First-principles data

GaPO2S2 in C2, no. 5
functional: r2SCAN
mean electron effective mass: 0.72 electron masses